Formula  Case  Theory  Remark  Energy of the proposed path's top less that on the clean surface, both relative to the gas [eV]
splitting of surface-bound N2H4 into 2 surface-bound NH2 fragments on the (321) face of molybdenum already carrying 1.2 C6H6 per square nanometer  1.67 nm² cell  optB88-vdW//rev-vdW-DF2  the same calculation in rev-vdW-DF2 missed its lab check on clean surfaces' barriers; no saddle was found on the path; the clean surface's cell may differ in width  0.05